Within r2SCAN, calcium digermanide (space group No. 164) is found to have a net spin moment of 0.00 μB/atom.